Computed values

We ran r2SCAN+rVV10 on the etch step (*O)(*Si)(*SiF)SiF + HF(g) → (*O)(*Si)SiF2 + *SiHF (HF breaking the Si-Si dimer bond; O inserted in one of its back bonds) on Si(100)-(2×1), with one F on each dimer atom (1.18 nm² cell) and found that its zero-point correction to the activation barrier (from the adsorbed state) is -0.07 eV, its zero-point correction to the transition-state energy (relative to the separated reactants) is -0.03 eV, its zero-point correction to the adsorption energy before reaction is 0.04 eV and its zero-point correction to the reaction energy (from the separated reactants to the product) is 0.05 eV.
We ran r2SCAN+rVV10 on the reaction O-H* + O-AlCl2* → (O)2AlCl* + HCl (later ligand exchange; following O-H* + AlCl3 → O-AlCl2* + HCl; the grafted Al is bonded to one O and one OH of the surface) on low-cristobalite SiO2(101) with 4.9 single silanol groups per square nanometre (in-plane supercell area 1.63 nm²) and found that its zero-point correction to the activation barrier is -0.13 eV and its zero-point correction to the reaction energy (to the separated products) is -0.15 eV.
When the etch step (*GeH)(*Si)2SiH + HF(g) → (*GeH)(*Si)SiHF + *SiH (HF breaking the Si-Si back bond) on Si0.5Ge0.5(100)(2×1) with two H per dimer (one on each atom) (central Si, starting bonds to H/Si/Si/Ge = 1.49/2.35/2.36/2.46 Å, dissociation of the 2.36 Å bond, 1.22 nm² per cell) is calculated with r2SCAN+rVV10 (remark: one random arrangement of the alloy), the zero-point correction to the activation barrier (from the adsorbed state) is -0.13 eV, the zero-point correction to the transition-state energy (relative to the separated reactants) is -0.09 eV, the zero-point correction to the adsorption energy before reaction is 0.04 eV and the zero-point correction to the reaction energy (from the separated reactants to the product) is 0.03 eV.
We ran r2SCAN+rVV10 on the etch step *HfF + HF(g) → *HfF-F + H (on 1 O) (HF splitting its H-F bond; once the site has reacted with 1 HF) on pristine monoclinic HfO2(-111) (1.31 nm² slab cell) (remark: the saddle covers only a later part of the step) and found that its zero-point correction to the activation barrier (from the start of the path) is 0.00 eV and its zero-point correction to the transition-state energy (relative to the separated reactants) is 0.11 eV.